Relaxed structures from a DFT study of these cases:
- an O vacancy with added Cl near the interface of amorphous HfO2 on amorphous SiO2
- an O vacancy near the interface of amorphous HfO2 on amorphous SiO2

They can include metastable forms and reference structures, such as a clean host or a free molecule. Learned potentials proposed many of the starting structures, and made any amorphous part.

A periodic cell (ClHf40O149Si35, charge +1), relaxed in HSE06:
225
Lattice="11 0 0 0 11 0 0 0 24.3671" pbc="T T T"
O 7.036 3.666 0.075
Hf 8.044 7.331 0.131
Si 8.001 2.358 0.173
Hf 3.32 10.74 0.222
O 0.8 8.721 0.533
O 1.189 3.255 0.563
O 7.046 1.234 0.909
Hf 4.339 7.584 0.873
O 9.304 2.782 1.088
Hf 10.599 4.605 1.135
O 6.25 8.01 1.173
O 1.646 0.227 1.299
O 9.06 8.711 1.363
Hf 7.273 10.069 1.405
Hf 10.821 10.354 1.351
O 8.73 5.833 1.522
O 3.993 0.878 1.873
O 3.474 9.269 1.858
O 9.015 0.108 2.017
Hf 2.227 2.08 2.056
O 0.655 5.839 2.286
O 4.174 3.377 2.511
O 3.462 6.69 2.464
Hf 5.645 1.953 2.685
O 0.162 1.403 2.93
O 5.859 10.768 2.886
O 7.387 2.977 2.988
O 0.215 9.069 2.97
Hf 9.241 1.852 3.095
O 9.825 4.08 3.236
Hf 7.917 4.937 3.226
Hf 1.658 7.587 3.22
O 7.535 9.042 3.213
O 1.538 3.441 3.415
Hf 9.365 8.226 3.371
Hf 3.714 10.443 3.489
O 5.997 5.474 3.645
Hf 4.02 5.071 3.67
O 2.548 0.998 3.915
Hf 0.392 4.954 4.323
O 8.367 6.635 4.341
O 8.139 0.515 4.429
O 10.931 7.058 4.401
O 2.767 8.748 4.451
O 5.333 1.695 4.607
O 2.204 5.959 4.574
Hf 6.693 10.018 4.677
Hf 1.153 1.97 4.994
O 9.995 2.25 5.203
O 4.731 10.153 5.169
O 3.884 3.884 5.322
O 9.327 9.072 5.254
O 6.134 8.127 5.364
O 7.649 4.391 5.455
O 4.491 6.266 5.594
O 0.357 0.138 5.703
Hf 6.554 6.199 5.688
O 1.277 3.864 5.824
Hf 9.322 0.305 6.038
O 10.159 5.24 6.024
Hf 4.133 8.367 6.115
Hf 9.851 7.25 6.197
Hf 4.479 2.22 6.341
O 2.471 1.667 6.623
Hf 9.055 3.556 6.606
Hf 2.758 5.161 6.579
O 8.056 6.785 7.05
O 8.241 1.724 7.059
O 0.455 8.05 7.126
Cl 7.353 10.009 7.114
O 2.837 9.766 7.297
Hf 0.887 10.073 7.291
O 3.117 7.043 7.412
O 4.983 0.593 7.524
O 5.901 2.977 7.634
O 9.905 10.453 7.784
O 5.067 8.752 7.897
O 10.991 3.018 8.029
O 3.428 3.73 7.952
O 1.25 5.504 8.021
O 5.829 5.814 8.119
Hf 6.718 1.186 8.428
Hf 1.857 2.276 8.514
O 8.779 4.242 8.495
O 1.004 0.46 8.758
Hf 1.675 7.399 8.798
Hf 4.029 10.372 8.938
Hf 7.796 6.079 8.965
Hf 10.83 4.638 9.228
O 9.802 6.506 9.238
Hf 5.096 4.094 9.271
Hf 4.909 7.409 9.36
O 3.418 1.339 9.487
O 3.179 8.521 9.633
O 0.437 8.955 9.552
O 8.476 1.25 9.678
O 6.042 10.54 9.682
O 6.95 7.67 9.79
Hf 10.122 10.879 9.765
O 3.79 5.823 9.929
O 6.018 2.295 10.077
O 6.88 4.708 10.234
O 1.398 3.557 10.274
O 1.069 6.285 10.496
O 9.071 9.332 10.626
Hf 8.01 3.027 10.658
O 9.872 3.777 10.925
Hf 10.406 7.713 10.876
O 3.995 3.671 11.033
Hf 7.058 9.397 11.028
O 10.859 0.954 11.177
O 5.113 8.376 11.28
O 3.833 10.61 11.272
Hf 4.166 1.686 11.421
Hf 2.597 5.1 11.477
Hf 0.293 2.67 11.926
O 8.951 6.687 11.855
Si 4.163 9.336 12.206
O 7.41 10.929 12.18
O 2.369 1.923 12.367
O 7.866 2.486 12.493
O 0.341 7.922 12.562
O 5.457 1.567 12.876
O 1.063 4.392 12.986
O 3.508 5.941 13.007
O 7.256 8.231 12.966
O 2.924 8.716 13.027
Si 7.022 1.214 13.065
Si 8.388 7.069 13.296
O 5.227 9.766 13.387
O 0.33 1.978 13.803
Si 1.838 1.451 13.868
O 1.92 10.876 13.965
O 7.715 5.856 14.11
Si 0.049 7.639 14.115
Si 6.171 8.7 14.147
O 9.674 4.198 14.266
O 9.444 7.803 14.282
Si 0.265 4.605 14.443
Si 4.342 6.07 14.379
O 5.375 7.34 14.418
Si 2.277 9.383 14.372
O 7.431 0.942 14.599
O 5.078 4.638 14.6
O 0.444 6.186 14.652
O 2.813 2.142 14.921
O 0.945 8.687 14.935
Si 8.411 4.789 15.124
O 7.067 9.409 15.285
O 3.361 9.373 15.559
O 7.235 3.835 15.727
O 0.728 3.927 15.829
O 3.495 6.319 15.752
Si 7.689 10.87 15.755
Si 5.619 3.927 15.96
O 9.242 10.931 16.236
O 4.966 2.471 16.265
Si 3.42 2.022 16.412
O 9.112 5.514 16.381
O 0.334 1.47 16.845
O 3.126 0.552 16.979
O 6.877 0.276 17.078
Si 0.92 2.981 17.122
Si 3.368 9.974 17.055
O 5.081 4.828 17.211
Si 4.225 6.215 17.204
Si 10.038 0.682 17.443
O 2.522 2.967 17.372
O 5.355 7.341 17.458
O 4.805 9.821 17.679
Si 8.961 5.744 17.963
O 2.385 9.11 17.995
O 9.176 1.828 18.225
Si 6.183 10.375 18.198
O 3.114 6.507 18.341
O 7.667 6.586 18.261
O 0.186 3.488 18.479
O 10.243 6.552 18.495
Si 6.463 7.529 18.616
O 7.019 9.048 18.591
O 10.406 10.604 18.598
O 8.739 4.351 18.733
Si 2.614 7.894 19.048
Si 9.708 3.12 19.053
O 5.962 0.284 19.491
O 1.235 7.609 19.767
Si 10.693 7.234 19.877
O 5.912 7.106 20.081
Si 9.901 10.209 20.089
O 3.66 8.375 20.202
O 9.885 8.602 20.208
O 8.424 10.776 20.399
Si 7.019 0.51 20.669
O 9.671 2.883 20.668
O 7.202 2.092 20.817
O 10.483 6.168 21.088
Si 4.724 7.532 21.086
O 10.896 10.885 21.181
Si 8.363 2.856 21.626
O 3.938 6.253 21.686
O 7.807 4.318 22.011
O 6.338 10.935 22.004
O 5.399 8.458 22.258
Si 0.429 0.328 22.626
O 1 1.86 22.589
Si 10.662 6.572 22.645
O 1.03 7.498 22.616
O 5.197 4.202 22.671
O 2.594 4.095 22.778
Si 3.875 5.124 22.858
O 1.733 10.281 22.947
O 8.568 2.056 23.041
Si 6.134 9.703 22.984
Si 6.683 4.604 23.148
O 9.414 7.431 23.129
Si 1.964 2.794 23.511
Si 1.593 8.676 23.524
O 6.772 6.128 23.583
O 10.769 5.334 23.699
O 3.184 8.615 23.843
O 7.511 9.321 23.755
O 10.459 0.04 23.857
O 3.075 1.79 24.141
O 3.921 5.91 24.261
O 5.278 10.258 24.266

A periodic cell (ClHf40O149Si35, charge +1), relaxed in HSE06:
225
Lattice="11 0 0 0 11 0 0 0 24.3671" pbc="T T T"
O 7.055 3.608 0.13
Si 8.042 2.312 0.222
Hf 8.024 7.31 0.184
Hf 3.341 10.749 0.204
O 1.234 3.269 0.56
O 0.907 8.742 0.734
Hf 4.343 7.575 0.827
O 7.065 1.193 0.929
O 9.341 2.705 1.152
Hf 10.586 4.543 1.15
O 6.242 8.037 1.203
O 1.698 0.32 1.36
O 8.718 5.743 1.494
O 8.998 8.636 1.461
Hf 7.27 10.038 1.456
Hf 10.881 10.46 1.545
O 4.057 0.895 1.837
O 3.575 9.313 1.786
Hf 2.378 2.177 2.032
O 8.975 0.063 2.104
O 0.621 5.8 2.288
O 3.421 6.699 2.399
O 4.153 3.389 2.497
Hf 5.67 1.941 2.667
O 5.878 10.793 2.92
O 7.377 2.97 3.002
O 0.041 1.112 3.138
O 0.173 9.085 3.072
Hf 9.197 1.794 3.218
Hf 7.909 4.932 3.204
Hf 1.577 7.556 3.161
O 9.781 4.036 3.28
O 7.499 9.081 3.33
O 1.383 3.337 3.352
Hf 3.703 10.444 3.443
Hf 9.321 8.276 3.483
Hf 4.031 5.141 3.638
O 5.995 5.516 3.592
O 2.58 1.041 3.887
Hf 0.362 4.89 4.328
O 8.33 6.63 4.329
O 2.778 8.72 4.322
O 10.892 7.012 4.409
O 2.171 5.929 4.524
O 8.164 0.498 4.578
O 5.391 1.701 4.596
Hf 6.651 10.08 4.772
Hf 1.131 1.868 5.022
O 4.673 10.181 5.147
O 9.954 2.243 5.295
O 3.909 3.91 5.272
O 6.113 8.183 5.433
O 9.368 9.054 5.41
O 7.56 4.392 5.462
O 4.449 6.308 5.485
Hf 6.524 6.246 5.656
O 1.291 3.81 5.777
O 0.346 0.153 6.001
O 10.131 5.164 6.044
Hf 4.047 8.4 6.061
Hf 9.33 0.32 6.23
Hf 9.897 7.193 6.24
Hf 4.501 2.246 6.287
Hf 2.758 5.15 6.516
O 2.539 1.707 6.58
Hf 8.929 3.559 6.605
O 8.046 6.786 7.009
O 8.141 1.739 7.112
O 0.489 7.966 7.15
O 2.729 9.67 7.112
Cl 7.415 10 7.261
O 3.211 6.983 7.444
O 4.968 0.593 7.454
Hf 0.81 9.98 7.621
O 5.846 3.019 7.66
O 4.978 8.884 7.85
O 3.406 3.781 7.923
O 1.241 5.447 7.952
O 5.8 5.853 8.037
O 0.063 2.904 8.106
O 9.974 10.779 8.185
Hf 6.593 1.258 8.495
Hf 1.966 2.268 8.501
O 8.735 4.237 8.534
O 1.776 0.27 8.812
Hf 1.712 7.274 8.815
Hf 3.789 10.465 8.801
Hf 7.766 6.156 8.914
Hf 10.849 4.588 9.195
O 9.787 6.481 9.167
Hf 4.828 7.458 9.207
Hf 5.026 4.139 9.278
O 3.708 1.597 9.47
O 0.474 8.806 9.499
O 3.119 8.57 9.564
O 8.352 1.543 9.685
O 6.874 7.756 9.686
O 6.018 10.639 9.778
O 3.687 5.868 9.893
Hf 9.526 0.026 10.136
O 6.052 2.467 10.135
O 6.792 4.898 10.234
O 1.469 3.535 10.272
O 1.013 6.185 10.471
Hf 7.983 3.291 10.649
O 8.947 9.125 10.587
Hf 10.409 7.663 10.823
O 9.943 3.784 10.908
O 10.945 0.905 11.013
Hf 6.903 9.328 11.029
O 4.048 3.744 11.131
O 5.009 8.315 11.179
O 3.753 10.649 11.229
Hf 4.268 1.712 11.406
Hf 2.586 5.089 11.489
O 9.018 6.541 11.848
Hf 0.348 2.629 11.857
O 7.873 10.983 11.867
Si 4.138 9.352 12.095
O 2.431 1.913 12.356
O 8.009 2.541 12.442
O 0.391 7.916 12.5
O 5.699 1.379 12.708
Si 7.288 1.158 12.87
O 7.307 8.141 12.889
O 1.044 4.335 12.969
O 3.438 5.958 13.037
O 3.019 8.747 13.068
O 5.438 9.742 13.095
Si 8.45 7 13.261
O 0.337 1.901 13.719
Si 1.868 1.446 13.839
Si 6.221 8.651 14.037
O 1.988 10.88 14.008
O 7.723 5.862 14.136
Si 0.104 7.625 14.052
O 9.494 7.787 14.218
O 9.661 4.194 14.276
O 5.337 7.369 14.337
O 7.683 0.773 14.386
Si 0.255 4.587 14.419
Si 4.313 6.088 14.373
Si 2.338 9.387 14.403
O 5.072 4.667 14.598
O 0.473 6.167 14.602
O 2.794 2.182 14.912
O 0.998 8.66 14.898
Si 8.41 4.784 15.145
O 7.096 9.345 15.191
O 3.415 9.371 15.602
O 7.224 3.826 15.724
Si 7.724 10.806 15.656
O 0.707 3.904 15.806
O 3.512 6.36 15.766
Si 5.611 3.955 15.961
O 4.931 2.514 16.271
O 9.204 10.854 16.331
Si 3.39 2.046 16.408
O 9.108 5.504 16.405
O 6.734 0.28 16.829
O 0.28 1.464 16.839
O 3.118 0.563 16.954
Si 0.874 2.973 17.114
Si 3.366 9.991 17.098
O 5.11 4.875 17.213
Si 4.269 6.271 17.203
O 2.474 2.961 17.379
O 5.411 7.397 17.398
Si 10.018 0.663 17.49
O 4.759 9.864 17.826
Si 8.96 5.747 17.988
O 2.366 9.126 18.023
Si 6.198 10.455 18.096
O 9.13 1.808 18.249
O 7.709 6.656 18.279
O 3.185 6.562 18.363
O 0.128 3.487 18.46
O 10.266 6.506 18.534
O 7.076 9.142 18.459
Si 6.506 7.626 18.566
O 8.687 4.351 18.744
O 10.463 10.639 18.666
Si 9.659 3.118 19.061
Si 2.629 7.919 19.086
O 6.115 0.441 19.344
O 1.257 7.578 19.793
Si 10.713 7.214 19.906
O 5.939 7.252 20.035
Si 9.933 10.2 20.139
O 9.908 8.59 20.211
O 3.644 8.397 20.268
O 8.46 10.779 20.411
Si 7.052 0.511 20.634
O 9.649 2.892 20.678
O 7.199 2.076 20.926
O 10.506 6.164 21.129
Si 4.747 7.537 21.088
O 10.876 10.841 21.293
O 4.017 6.191 21.617
Si 8.377 2.856 21.685
O 6.297 10.801 21.856
O 7.816 4.313 22.087
O 5.416 8.371 22.33
O 0.969 1.84 22.641
Si 0.392 0.311 22.738
O 2.594 4.076 22.721
O 5.204 4.152 22.722
Si 10.629 6.552 22.694
O 0.957 7.528 22.742
Si 3.885 5.097 22.823
Si 6.15 9.675 22.967
O 8.631 2.049 23.088
O 9.353 7.386 23.147
O 1.7 10.276 23.054
Si 6.679 4.566 23.224
Si 1.974 2.793 23.497
Si 1.573 8.676 23.648
O 10.746 5.297 23.721
O 6.721 6.08 23.698
O 3.183 8.603 23.826
O 7.513 9.322 23.776
O 10.461 0.023 24
O 3.11 1.814 24.12
O 3.878 5.908 24.209
O 5.273 10.306 24.188

A periodic cell (ClHf40O149Si35, net moment 1 μB), relaxed in HSE06:
225
Lattice="11 0 0 0 11 0 0 0 24.3671" pbc="T T T"
O 7.031 3.672 0.061
Hf 8.044 7.334 0.143
Si 7.994 2.364 0.172
Hf 3.333 10.757 0.215
O 1.195 3.263 0.555
O 0.805 8.758 0.56
O 7.037 1.242 0.898
Hf 4.333 7.593 0.874
O 9.297 2.789 1.08
Hf 10.59 4.605 1.146
O 6.245 8.01 1.158
O 1.673 0.245 1.283
O 9.053 8.72 1.359
Hf 7.271 10.079 1.405
Hf 10.832 10.415 1.398
O 8.724 5.843 1.531
O 4.006 0.894 1.863
O 3.499 9.289 1.851
O 8.99 0.118 2.022
Hf 2.238 2.094 2.053
O 0.651 5.844 2.279
O 4.157 3.387 2.513
O 3.458 6.703 2.459
Hf 5.642 1.966 2.697
O 0.138 1.355 2.861
O 5.87 10.781 2.889
O 7.386 2.985 2.987
O 0.208 9.091 2.978
Hf 9.233 1.859 3.106
O 9.822 4.084 3.227
Hf 1.652 7.602 3.22
O 7.522 9.033 3.204
Hf 7.913 4.951 3.261
O 1.499 3.423 3.406
Hf 9.358 8.228 3.364
Hf 3.728 10.457 3.487
Hf 4.022 5.087 3.685
O 5.995 5.477 3.661
O 2.539 1.002 3.896
Hf 0.388 4.964 4.323
O 8.382 6.644 4.346
O 8.141 0.52 4.434
O 10.936 7.074 4.39
O 2.765 8.767 4.438
O 5.318 1.703 4.604
O 2.198 5.967 4.562
Hf 6.706 10.005 4.686
Hf 1.164 1.979 5.002
O 10.011 2.26 5.175
O 9.311 9.079 5.238
O 4.744 10.152 5.163
O 3.868 3.887 5.316
O 6.14 8.114 5.376
O 7.666 4.405 5.46
O 4.474 6.271 5.585
O 0.352 0.142 5.665
Hf 6.539 6.188 5.749
O 1.273 3.878 5.814
Hf 9.321 0.308 6.05
O 10.166 5.262 6.012
Hf 4.137 8.374 6.124
Hf 9.855 7.27 6.194
Hf 4.481 2.222 6.362
O 2.453 1.669 6.616
Hf 9.085 3.56 6.62
Hf 2.756 5.163 6.587
O 8.296 1.743 7.064
O 8.072 6.812 7.051
O 0.473 8.057 7.114
Cl 7.342 10.05 7.11
Hf 0.91 10.084 7.24
O 2.856 9.767 7.278
O 3.13 7.045 7.42
O 4.966 0.632 7.547
O 5.864 3.023 7.619
O 9.925 10.387 7.755
O 5.078 8.754 7.886
O 10.98 3.036 8.004
O 3.4 3.727 7.952
O 1.245 5.521 8.007
O 5.842 5.841 8.052
Hf 6.766 1.248 8.489
Hf 1.845 2.275 8.525
O 8.804 4.282 8.485
O 0.984 0.456 8.702
Hf 1.677 7.409 8.8
Hf 4.052 10.405 8.934
Hf 7.788 6.09 8.955
Hf 10.83 4.651 9.228
O 9.797 6.518 9.245
Hf 5.088 4.075 9.281
Hf 4.899 7.418 9.352
O 3.358 1.326 9.508
O 3.183 8.534 9.624
O 0.443 8.931 9.577
O 8.504 1.072 9.717
O 6.033 10.528 9.683
O 6.937 7.664 9.792
Hf 10.148 10.825 9.755
O 3.792 5.825 9.924
O 5.872 2.257 10.15
O 6.85 4.714 10.187
O 1.392 3.558 10.262
Hf 7.999 3.001 10.497
O 1.068 6.274 10.485
O 9.083 9.295 10.654
O 9.875 3.754 10.879
Hf 10.402 7.688 10.888
Hf 7.062 9.404 11.004
O 10.931 0.919 11.141
O 3.961 3.686 11.053
O 5.107 8.378 11.287
O 3.841 10.623 11.285
Hf 4.183 1.694 11.435
Hf 2.584 5.098 11.48
Hf 0.265 2.65 11.896
O 8.947 6.655 11.865
Si 4.159 9.342 12.207
O 7.356 10.882 12.218
O 2.349 1.936 12.375
O 7.862 2.439 12.378
O 0.354 7.87 12.573
O 5.444 1.57 12.923
Si 7.022 1.228 13.036
O 1.036 4.388 12.976
O 3.489 5.952 13.019
O 7.244 8.214 12.961
O 2.903 8.733 13.018
Si 8.375 7.056 13.295
O 5.196 9.757 13.415
O 0.296 1.99 13.796
Si 1.804 1.455 13.855
O 1.857 10.877 13.972
O 7.695 5.856 14.124
Si 0.042 7.608 14.122
Si 6.169 8.701 14.137
O 9.648 4.188 14.28
O 9.437 7.788 14.279
Si 0.244 4.58 14.432
Si 4.331 6.08 14.382
O 5.373 7.341 14.433
Si 2.248 9.389 14.361
O 7.473 0.973 14.576
O 5.061 4.643 14.606
O 0.424 6.159 14.676
O 2.778 2.124 14.931
O 0.934 8.665 14.937
Si 8.392 4.788 15.131
O 7.072 9.422 15.265
O 3.33 9.39 15.553
O 7.218 3.833 15.739
Si 7.687 10.887 15.724
O 0.708 3.908 15.826
O 3.492 6.327 15.764
Si 5.603 3.926 15.959
O 9.231 10.921 16.247
O 4.946 2.472 16.261
Si 3.402 2.019 16.411
O 9.087 5.519 16.391
O 0.327 1.457 16.854
O 6.855 0.29 17.041
O 3.127 0.557 17.006
Si 3.358 9.976 17.049
Si 0.908 2.972 17.119
O 5.069 4.821 17.219
Si 4.232 6.218 17.207
Si 10.03 0.672 17.447
O 2.509 2.967 17.375
O 5.38 7.327 17.449
O 4.802 9.803 17.659
Si 8.963 5.741 17.973
O 2.38 9.117 18
O 9.165 1.819 18.226
Si 6.178 10.381 18.163
O 7.688 6.599 18.311
O 3.133 6.523 18.354
O 0.176 3.478 18.478
O 10.257 6.532 18.505
Si 6.473 7.543 18.616
O 7.026 9.062 18.562
O 10.406 10.604 18.61
O 8.732 4.344 18.735
Si 9.699 3.111 19.052
Si 2.616 7.906 19.055
O 5.961 0.286 19.463
O 1.239 7.608 19.772
Si 10.699 7.229 19.884
O 5.908 7.139 20.079
Si 9.896 10.205 20.098
O 3.654 8.398 20.212
O 9.887 8.596 20.206
O 8.413 10.764 20.392
Si 7.008 0.502 20.651
O 9.663 2.874 20.666
O 7.196 2.083 20.806
O 10.493 6.171 21.099
Si 4.718 7.548 21.089
O 10.874 10.885 21.201
Si 8.352 2.85 21.621
O 3.932 6.26 21.671
O 7.796 4.314 21.993
O 6.32 10.924 21.979
O 5.393 8.458 22.269
Si 0.42 0.337 22.642
O 0.996 1.869 22.583
O 1.02 7.514 22.641
O 5.193 4.214 22.659
Si 10.657 6.581 22.659
O 2.589 4.105 22.764
Si 3.87 5.134 22.849
O 1.725 10.292 22.947
O 8.556 2.054 23.035
Si 6.137 9.706 22.983
Si 6.68 4.612 23.138
O 9.403 7.438 23.126
Si 1.966 2.802 23.503
Si 1.583 8.697 23.546
O 6.779 6.135 23.567
O 10.758 5.34 23.706
O 7.515 9.328 23.747
O 3.18 8.63 23.843
O 10.462 0.065 23.883
O 3.089 1.802 24.114
O 3.915 5.922 24.248
O 5.289 10.271 24.261

A periodic cell (ClHf40O149Si35, net moment 1 μB), relaxed in HSE06:
225
Lattice="11 0 0 0 11 0 0 0 24.3671" pbc="T T T"
O 7.059 3.684 0.038
Hf 8.06 7.357 0.137
Si 8.031 2.384 0.159
Hf 3.345 10.755 0.244
O 0.842 8.697 0.52
O 1.21 3.274 0.563
O 7.083 1.261 0.9
Hf 4.361 7.595 0.9
O 9.338 2.822 1.052
Hf 10.623 4.627 1.148
O 6.274 8.015 1.181
O 1.643 0.247 1.293
Hf 10.85 10.316 1.312
O 9.095 8.709 1.38
Hf 7.33 10.118 1.441
O 8.731 5.845 1.498
O 9.095 0.147 1.945
O 4.021 0.895 1.874
O 3.537 9.306 1.852
Hf 2.253 2.101 2.081
O 0.645 5.885 2.307
O 4.198 3.383 2.502
O 3.455 6.699 2.467
Hf 5.693 1.963 2.68
O 7.408 3.026 2.933
O 5.926 10.819 2.897
O 0.228 1.514 2.961
O 0.233 9.074 2.977
Hf 9.285 1.898 3.085
O 9.834 4.123 3.221
Hf 7.906 4.968 3.196
O 7.595 9.102 3.235
Hf 1.674 7.598 3.253
O 1.613 3.519 3.415
Hf 9.388 8.243 3.404
Hf 3.797 10.471 3.504
O 5.98 5.502 3.615
Hf 3.995 5.058 3.666
O 2.59 1.018 3.922
O 8.204 0.639 4.287
O 8.379 6.641 4.336
Hf 0.381 4.976 4.351
O 2.835 8.773 4.408
O 10.943 7.085 4.466
O 5.364 1.738 4.602
O 2.2 5.99 4.593
Hf 6.822 10.067 4.768
Hf 1.136 1.99 4.975
O 9.985 2.328 5.227
O 4.829 10.169 5.166
O 3.908 3.924 5.348
O 9.273 9.065 5.31
O 7.597 4.386 5.422
O 6.228 8.157 5.447
O 0.312 0.137 5.542
O 4.488 6.309 5.583
Hf 6.537 6.215 5.662
O 1.276 3.894 5.825
O 10.11 5.225 6.032
Hf 9.191 0.304 6.066
Hf 4.187 8.396 6.102
Hf 9.816 7.235 6.238
Hf 4.495 2.227 6.32
O 2.484 1.698 6.582
Hf 8.962 3.543 6.578
Hf 2.754 5.199 6.594
O 8.089 1.722 7.03
O 2.88 9.722 7.045
O 8.024 6.728 7.055
O 0.392 8.173 7.146
Hf 0.968 10.163 7.114
O 4.977 0.557 7.463
O 3.133 7.056 7.476
Cl 7.645 9.884 7.603
O 5.827 2.97 7.696
O 5.023 8.834 7.909
O 10.236 10.93 7.864
O 3.361 3.784 7.977
O 1.169 5.585 7.953
O 0.073 2.961 8.096
O 5.763 5.811 8.146
Hf 6.63 1.147 8.501
Hf 1.936 2.262 8.528
O 8.769 4.212 8.503
O 1.74 0.233 8.675
Hf 1.573 7.453 8.782
Hf 3.787 10.47 8.833
Hf 7.721 6.08 8.984
Hf 10.832 4.628 9.197
O 9.745 6.502 9.215
Hf 5.044 4.083 9.322
Hf 4.8 7.452 9.301
O 3.635 1.57 9.498
O 3.051 8.599 9.571
O 0.281 8.969 9.631
O 8.418 1.229 9.714
O 6.84 7.665 9.8
O 5.856 10.626 9.789
Hf 9.979 10.781 9.802
O 3.74 5.842 9.97
O 6.054 2.336 10.144
O 6.856 4.716 10.248
O 1.44 3.603 10.286
O 1.008 6.295 10.461
Hf 8.018 3.044 10.626
O 8.933 9.258 10.681
O 0.018 0.98 10.871
O 9.899 3.774 10.903
Hf 10.312 7.662 10.887
Hf 6.902 9.409 11.017
O 4.012 3.714 11.146
O 4.967 8.397 11.247
O 3.66 10.67 11.316
Hf 4.208 1.698 11.456
Hf 2.572 5.117 11.48
Hf 0.314 2.643 11.848
O 8.864 6.612 11.862
Si 4.04 9.369 12.178
O 7.434 10.89 12.2
O 2.366 1.929 12.375
O 7.951 2.454 12.461
O 0.281 7.862 12.566
O 5.52 1.578 12.899
O 7.159 8.194 12.939
Si 7.084 1.208 13.047
O 0.972 4.366 12.982
O 2.85 8.701 13.042
O 3.406 5.946 13.073
Si 8.296 7.043 13.284
O 5.16 9.772 13.333
O 0.263 1.903 13.707
Si 1.787 1.424 13.836
O 1.858 10.853 13.979
O 7.623 5.85 14.128
Si 10.971 7.609 14.115
Si 6.093 8.707 14.11
O 9.593 4.196 14.311
O 9.362 7.784 14.26
Si 0.188 4.587 14.429
Si 4.272 6.083 14.416
O 5.288 7.365 14.431
Si 2.202 9.359 14.383
O 7.496 0.956 14.589
O 5.026 4.657 14.631
O 0.366 6.164 14.678
O 2.732 2.108 14.925
O 0.863 8.666 14.936
Si 8.335 4.804 15.149
O 7.003 9.422 15.236
O 3.286 9.349 15.576
Si 7.66 10.856 15.728
O 7.182 3.827 15.753
O 0.674 3.882 15.797
O 3.471 6.325 15.821
Si 5.568 3.918 15.972
O 4.917 2.456 16.237
O 9.201 10.857 16.259
Si 3.378 2 16.397
O 9 5.578 16.4
O 0.3 1.428 16.809
O 6.812 0.274 17.028
O 3.133 0.534 16.996
Si 0.882 2.942 17.088
Si 3.343 9.953 17.067
Si 4.252 6.211 17.242
O 5.039 4.785 17.252
Si 10.02 0.632 17.43
O 2.479 2.942 17.357
O 5.455 7.276 17.429
O 4.786 9.759 17.683
Si 8.953 5.725 17.995
O 2.362 9.121 18.037
O 9.155 1.772 18.217
Si 6.165 10.36 18.165
O 3.194 6.556 18.412
O 0.161 3.442 18.451
O 10.281 6.477 18.504
O 7.728 6.591 18.468
O 7.041 9.054 18.54
Si 6.489 7.537 18.639
O 10.43 10.573 18.586
O 8.719 4.295 18.69
Si 9.689 3.073 19.03
Si 2.621 7.92 19.099
O 5.975 0.26 19.47
O 1.24 7.572 19.778
Si 10.699 7.2 19.88
O 5.866 7.178 20.085
Si 9.926 10.186 20.08
O 9.896 8.577 20.184
O 3.622 8.438 20.278
O 8.449 10.758 20.383
Si 7.039 0.49 20.645
O 9.676 2.859 20.645
O 7.218 2.074 20.786
O 10.48 6.161 21.108
Si 4.706 7.58 21.127
O 10.934 10.867 21.156
Si 8.369 2.844 21.606
O 3.932 6.285 21.707
O 7.815 4.312 21.966
O 6.366 10.928 21.984
O 5.421 8.476 22.291
Si 0.466 0.316 22.606
O 1.026 1.855 22.587
O 5.219 4.233 22.643
O 1.058 7.508 22.595
Si 10.68 6.594 22.658
O 2.616 4.103 22.784
Si 3.892 5.14 22.868
O 1.772 10.276 22.933
O 8.58 2.056 23.021
Si 6.159 9.729 23.005
Si 6.71 4.625 23.116
O 9.445 7.472 23.138
Si 1.984 2.798 23.519
O 6.822 6.149 23.539
Si 1.637 8.673 23.511
O 10.792 5.362 23.71
O 10.482 0.004 23.816
O 3.222 8.612 23.846
O 7.534 9.353 23.778
O 3.1 1.8 24.14
O 3.96 5.914 24.275
O 5.297 10.309 24.258
